Simulation summary

[r2SCAN meta-GGA] MgHf2C (R3m), (11-20) surface, 8.1 Å film: surface energy γ = 2.1 J m⁻²
[r²SCAN+D4] Ca-Ag-In compound CaAg₂In (P6₃/mmc, #194), (10-10) slab, 4.1-Å-thick slab: surface energy γ = 1.0 J m⁻²
[HSE06 hybrid DFT] IrPTe (Pmn21), (010) surface, 9.8 Å film (remark: doubtful: it includes the strain energy of another functional's geometry): surface energy γ = 1.4 J m⁻²
[GGA-PBEsol] (100)-oriented Ag₂SiS₃ surface (Cmc2₁, #36), 17.1-Å-thick slab: surface energy γ = 0.1 J m⁻²
[PET-OMat-S (machine-learned potential)] HfZr5In4 (P4/mmm), (110) surface, 4.4 Å film: surface energy γ = 1.2 J m⁻²
[r²SCAN+SOC] Y-Sc-Au-Ag compound YScAuAg (P4mm, #99), (110) slab, 9.7-Å-thick slab: surface energy γ = 1.1 J m⁻²
[r²SCAN+rVV10] (010)-oriented CoPS surface (P2₁/c, #14), 5.3-Å-thick slab: surface energy γ = 1.7 J m⁻²
[HSE06 hybrid DFT] Hf-Rh-Al compound HfRhAl (Pnma, #62), (010) slab, 8.5-Å-thick slab (remark: doubtful: it includes the strain energy of another functional's geometry): surface energy γ = 2.0 J m⁻²
[r2SCAN meta-GGA] calcium ruthenium iridium silicide CaRuIrSi₂ (I-4m2, #119), (100) slab, 6.2-Å-thick slab: surface energy γ = 2.1 J m⁻²
[EAM (force field)] Ta5W (P4/mmm), (110) surface, 4.6 Å film: surface energy γ = 2.0 J m⁻²
[vdW-DF-cx] silver zinc aluminum selenide AgZn₂AlSe₄ (I-42m, #121), (100) slab, 8.6-Å-thick slab (remark: doubtful: it includes the strain energy of another functional's geometry): surface energy γ = 0.8 J m⁻²
[r2SCAN meta-GGA] Cd5SSe4 (I-4), (100) surface, 19.1 Å film: surface energy γ = 0.7 J m⁻²